Computed values

[WC] Cu3Sn in P6_3/mmc, #194, at a pressure of 3 GPa (remark: doubtful: it includes the strain energy of another functional's geometry): enthalpy relative to the Pmmn structure = -2.390 meV/atom